Relaxed structures from a DFT study of Al on Si's site next to Si on C's site in SiC (P63mc); 4H polytype, on the Si site with 4 C at 1.88 to 1.89 Å and the C site with 4 Si at 1.89 Å

They can include metastable forms, forms that only their symmetry keeps from distorting, and reference structures, such as a clean host or a free molecule. Many lattices were held, and may come from another functional. Learned potentials proposed many of the starting structures, and made any amorphous part.

A supercell with the defect (1 Al, 79 C and 80 Si atoms, charge +1), relaxed in r2SCAN:
160
Lattice="-6.1558 10.6622 0 7.6948 -2.6655 -10.0772 -12.3116 -5.3311 0" pbc="T T T"
Si -3.086 5.336 -8.396
C -6.149 -5.295 -8.188
C -3.115 -5.324 -8.187
C -7.692 -2.671 -8.187
C -4.614 -2.656 -8.186
C -1.549 -2.663 -8.186
C 1.492 -2.591 -8.192
C 4.667 -2.582 -8.194
C -9.199 -0.002 -8.193
C -6.16 -0.033 -8.189
C -3.078 -0.002 -8.187
C -0.003 0.001 -8.194
C 3.076 0.009 -8.191
C -4.665 2.583 -8.196
C -1.498 2.594 -8.197
C -10.77 2.672 -8.191
C -7.706 2.66 -8.191
C 1.55 2.664 -8.191
C -6.256 5.333 -8.193
C 0.097 5.337 -8.195
Si -4.634 -6.213 -7.56
Si -6.146 -3.535 -7.551
Si -3.089 -3.549 -7.553
Si -0.014 -3.547 -7.557
Si -7.687 -0.902 -7.558
Si -4.613 -0.892 -7.553
Si -1.539 -0.886 -7.561
Si 1.519 -0.849 -7.556
Si 4.638 -0.834 -7.56
Si -6.189 1.727 -7.561
Si 0.024 1.746 -7.558
Si -9.237 1.773 -7.561
Si -3.079 1.768 -7.559
Si 3.083 1.779 -7.561
Si -1.326 4.327 -7.555
Si -7.758 4.439 -7.561
Si 1.598 4.441 -7.559
Si 0.012 7.119 -7.557
Si -4.838 4.317 -7.549
Si -3.076 7.356 -7.547
C -7.697 -6.208 -5.667
C -9.235 -3.553 -5.666
C -10.763 -0.889 -5.665
C -7.695 -0.89 -5.661
C -1.537 -0.885 -5.664
C 1.535 -0.879 -5.662
C -12.313 1.78 -5.666
C -9.238 1.776 -5.666
C -6.165 1.771 -5.668
C -3.08 1.783 -5.668
C 0.004 1.776 -5.665
C -10.78 4.444 -5.664
C -7.707 4.441 -5.668
C -4.639 4.432 -5.667
C -1.523 4.438 -5.671
C -6.155 7.108 -5.665
C -3.079 7.132 -5.665
C -6.151 -3.545 -5.641
C -3.084 -3.55 -5.644
C -4.616 -0.89 -5.643
Si -3.08 5.333 -5.083
Si -9.236 -5.325 -5.038
Si -6.161 -5.332 -5.045
Si -7.703 -2.664 -5.045
Si -4.615 -2.661 -5.011
Si -1.533 -2.662 -5.049
Si -12.296 0.006 -5.04
Si -9.231 0.001 -5.037
Si -6.162 0.002 -5.044
Si -3.072 0.009 -5.049
Si 0 0.004 -5.035
Si -13.841 2.678 -5.039
Si -10.773 2.666 -5.042
Si -7.701 2.663 -5.043
Si -4.624 2.653 -5.04
Si -1.535 2.659 -5.041
Si 1.54 2.667 -5.04
Si -9.238 5.326 -5.046
Si -6.172 5.334 -5.04
Si -4.624 8.009 -5.037
C -9.235 -5.331 -3.151
C -10.78 -2.665 -3.154
C -7.717 -2.67 -3.155
C -12.311 0.002 -3.156
C -6.162 0.016 -3.156
C -3.069 0.024 -3.162
C -13.852 2.661 -3.156
C -10.773 2.663 -3.154
C -7.694 2.665 -3.157
C -4.619 2.664 -3.154
C -1.538 2.673 -3.157
C -12.328 5.315 -3.159
C -9.22 5.316 -3.161
C -6.156 5.33 -3.156
C -3.08 5.329 -3.183
C -7.67 7.994 -3.161
C -4.609 7.997 -3.155
C -9.236 0.001 -3.15
C 0.002 0.003 -3.149
C -4.615 -2.665 -3.045
Si -10.772 -4.439 -2.517
Si -7.703 -4.447 -2.517
Si -12.313 -1.771 -2.523
Si -9.256 -1.772 -2.516
Si -6.237 -1.733 -2.543
Si -2.99 -1.725 -2.547
Si -13.855 0.882 -2.531
Si -10.774 0.889 -2.518
Si -7.706 0.899 -2.517
Si -4.616 0.895 -2.517
Si -1.525 0.907 -2.517
Si -12.316 3.534 -2.517
Si -9.229 3.537 -2.519
Si -15.384 3.553 -2.52
Si -6.157 3.553 -2.522
Si -3.079 3.558 -2.53
Si -10.773 6.121 -2.547
Si -7.688 6.217 -2.52
Si -4.611 6.218 -2.53
Si -6.133 8.89 -2.517
Al -10.764 7.994 -0.793
C -10.769 -4.437 -0.624
C -12.316 -1.765 -0.63
C -9.264 -1.774 -0.626
C -6.268 -1.715 -0.624
C -13.856 0.877 -0.634
C -10.776 0.889 -0.625
C -7.707 0.903 -0.627
C -4.616 0.888 -0.625
C -1.521 0.918 -0.626
C -12.322 3.526 -0.628
C -9.225 3.535 -0.63
C -15.376 3.552 -0.628
C -6.156 3.554 -0.629
C -3.081 3.556 -0.633
C -10.773 6.082 -0.638
C -13.851 6.218 -0.624
C -7.691 6.22 -0.626
C -4.61 6.218 -0.632
C -6.12 8.889 -0.629
C -9.109 8.956 -0.635
Si -12.304 -5.325 -0.003
Si -10.792 -2.66 -0.001
Si -7.741 -2.667 -0.001
Si -13.847 -2.644 -0.003
Si -12.313 0.004 -0.003
Si -9.242 0.002 0
Si -6.175 0.033 0
Si -3.053 0.04 -0.001
Si -13.853 2.645 -0.003
Si -16.906 2.664 -0.005
Si -10.773 2.661 -0.001
Si -7.695 2.665 -0.003
Si -4.617 2.671 -0.004
Si -15.393 5.327 -0.002
Si -12.333 5.291 -0.003
Si -9.214 5.297 -0.005
Si -6.148 5.33 -0.004
Si -3.078 5.326 -0.003
Si -7.646 7.999 -0.004
